Simulation summary

With DFT (r2SCAN), we obtain for Ta2Nb4C3P3 (C2/c, no. 15) a states at the Fermi level of 0.32 per eV per atom.

With DFT (r2SCAN), we obtain for BaNi4Ga2 (P42/mnm, no. 136) a magnetisation of 0.12 T and a spin polarisation at Fermi level of 8 %.

With r2SCAN+U+rVV10 shifted to the HSE06 gap, we obtain for FeC6O4Cl2·3H2O (C2/c) a refractive index at long wavelengths of 2.06, an electronic permittivity of 4.23, a refractive index at 589 nm of 1.95, a birefringence at long wavelengths of 0.701, a birefringence at 589 nm of 0.442 and an onset of direct absorption at 1 per μm of 1.26 eV.

With DFT (r2SCAN), we obtain for CaCu4Si2 (Cmmm) a mean Bader charge (Ca) of 1.38 e, a mean Bader charge (Cu) of -0.19 e and a mean Bader charge (Si) of -0.32 e.

Calculations on Nb5Rh6Pd (Immm, no. 71) with DFT (r2SCAN) yield a states at the Fermi level per eV per atom of its element (Nb 4d) of 1.03, a states at the Fermi level per eV per atom of its element (Rh 4d) of 0.61 and a states at the Fermi level per eV per atom of its element (Pd 4d) of 0.65.

With hybrid DFT (HSE06), we obtain for CdNi(SO4)2 (P-3m1, no. 164) a calculated least direct gap of 5.35 eV.

With DFT (r2SCAN), we obtain for CaNpTcO6 (P-31c, no. 163) a magnetisation of 0.37 T.

Calculations on PbMnNpO5 (P-1, no. 2) with r2SCAN+U yield a formation energy of -2.33 eV/atom.

With DFT (r2SCAN), we obtain for TiCrP (P-62m) a site moments (Ti) of -0.17 μB and a site moments (Cr) of 0.46 μB.

With DFT (r2SCAN), we obtain for WFeRhIr (I-4m2, no. 119) a mean Bader basin volume (W) of 13.3 Å³, a mean Bader basin volume (Fe) of 10.2 Å³, a mean Bader basin volume (Rh) of 14.8 Å³ and a mean Bader basin volume (Ir) of 17.4 Å³.

Calculations on Cs2RuO2F4 (C2/m, no. 12) with DFT (r2SCAN) yield a mean Bader basin volume (Cs) of 33.0 Å³, a mean Bader basin volume (Ru) of 9.4 Å³, a mean Bader basin volume (O) of 16.0 Å³ and a mean Bader basin volume (F) of 15.1 Å³.

With r2SCAN+rVV10, we obtain for C26H28O4 (P-1, no. 2) a formation energy of -0.11 eV/atom.

Calculations on PbC12N4H10Br2 (P-1) with r2SCAN+rVV10 yield an elastic constant (C11) of 12.7 GPa, an elastic constant (C12) of 6.0 GPa, an elastic constant (C13) of 5.3 GPa, an elastic constant (C22) of 46.9 GPa, an elastic constant (C23) of 21.1 GPa and an elastic constant (C33) of 15.6 GPa.

With hybrid DFT (HSE06), we obtain for TlV4O8 (Cm, no. 8) a sizes of the largest moments within atomic spheres (V) of 1.47 μB.

With DFT (r2SCAN), we obtain for Ru2AlSn (Fm-3m, no. 225) an absorption of a small sphere in water (400 to 700 nm) of 13 μm²/μm³ and an absorption of a small sphere in water (700 to 1350 nm) of 13 μm²/μm³.

Calculations on Co2NiPtN (P4/mmm, no. 123) with r2SCAN + SOC yield a magnetic anisotropy constant of -1.17 MJ/m³, a magnetic anisotropy energy of -0.13 meV per magnetic atom and a spin magnetisation of 0.97 T.